Q: What does scalar-relativistic PBE0 give for an isolated system of one neutral tantalum atom and one neutral rhenium atom (lowest electronic state found, head-on collision, vs. center-of-mass energy) (remark: not checked against measurements; lacks spin-orbit coupling, which matters here)?
A: The minimum interatomic separation R_min in a collision at 1 eV is 1.692 Å, the minimum interatomic separation R_min in a collision at 3 eV is 1.648 Å, the minimum interatomic separation R_min in a collision at 10 eV is 1.543 Å, the minimum interatomic separation R_min in a collision at 30 eV is 1.393 Å and the minimum interatomic separation R_min in a collision at 100 eV is 1.184 Å.

Q: What does PBEsol on HSE06 geometries give for a complex of a substitutional indium impurity and a substitutional indium impurity in Si (charge -1, spin 1/2, about D3d symmetry, nucleus: Si with 4 Si at 2.34 to 2.36 Å, 5.83 Å from the atom with the most spin, mean of 6 alike) (remark: the isotropic part lacks core polarization)?
A: The isotropic ²⁹Si hyperfine parameter A_iso is -17.3 MHz and the ²⁹Si dipolar hyperfine coupling T (A∥ = a_iso + 2T) is -1.67 MHz.